Simulation summary

Task: estimate the HSE06 on r2SCAN geometries result for an O atom (bonded to 2 In and 2 Ga; 3.38 Å from the defect) at an O vacancy (charge +2; the missing O was bonded to 2 In and 1 Ga; nearest metals In at 2.3 Å, Ga at 2.3 Å, In at 2.4 Å, Ga at 3.2 Å and In at 3.4 Å) in amorphous In-Ga oxide (In:Ga = 3:1) (remark: such values missed their lab check; a learned potential made the glass; includes a lasting rearrangement of the glass).
Answer: quadrupole coupling C_Q of ¹⁷O 2.05 MHz